- dissociation of Rh(cyclo[C(CHCH3)CHCHCHCH])(COD)* into Rh(COD)* and cyclo[C(CHCH3)CHCHCHCH]* on the Rh(111) surface, cod: 1,5-cyclooctadiene: harmonic transition-state theory on RPBE//rev-vdW-DF2 (remark: an adsorbate's ring lies on the surface, and has nearly left its metal) log10 of the forward rate constant in s⁻¹ at 200 °C 13.0, log10 of the forward rate constant in s⁻¹ at 300 °C 13.1, log10 of the forward rate constant in s⁻¹ at 400 °C 13.1
- GaSb-I, iron interstitial defect (Fe_i), each chemical potential set to the energy per atom of the pure element: rev-vdW-DF2 with HSE06 band edges (remark: an unsure finite-size correction; a lower state may be missing; not checked against measurements) formation energy (EF = Eg/2) 2.39 eV, favored charge state for the Fermi level at the gap center 1 e
- gaseous MnCp(CO)(NCMe), name: (acetonitrile)(carbonyl)(cyclopentadienyl)manganese: ωB97M-V without VV10//ωB97X-D3(BJ) (remark: a ground state's spin is unsure) permanent electric dipole moment 7.34 D
- one Sc atom on a free-standing 1H-MoSe2 monolayer with an Se tetravacancy, two adjacent sites vacant in both the top and bottom faces, at the transition state for crossing the sheet: r²SCAN+rVV10 deformation energy, E_def, of the 2D sheet 1.98 eV